First-principles data

Fe7Co2Al3 (Immm) / DFT-PBEsol / V/N 11 Å3/atom
RbKPtTe2 (No. 44) / DFT-r2SCAN / V/N 34 Å3/atom